Calculated properties

At the DFT (LDA) level, L10 NiCu shows a cell length a of 2.436 Å and a unit-cell parameter c of 3.504 Å.